Computed values

[PBEsol] Cu_Si substitutional defect at the (101) twin boundary in MnP-type NiSi, 1 solute atom per 1.01 nm² (remark: not checked against measurements): segregation energy at the most stable site, relative to a substitutional site in bulk NiSi (negative = favorable segregation) = -0.10 eV